First-principles data

Au3 Br2 Cl1 Te6 (P1) was studied in DFT (LDA) (remark: doubtful: it includes the strain energy of another functional's geometry), where its ΔE_mix vs. Cm AuTe2Cl and Cm AuTe2Br equals 2.597 meV per atom.
Au3 Br1 Cl2 Te6 (P1) was studied in revPBE0+SOC (remark: doubtful: it includes the strain energy of another functional's geometry), where its ΔE_mix vs. Cm AuTe2Cl and Cm AuTe2Br equals 0.916 meV per atom.